Compound; Functional; Remark; Ideal work of separation (W_sep) [J/m^2]; min(W_sep, 2γ_metal) [J/m^2]; Contact angle θ [degrees]
Sc(0001) on LaScO3(100) (orthorhombic perovskite structure); r2SCAN+rVV10; this method failed a lab check: a work of adhesion's change between two substrates; 2.07; 2.07; 67.7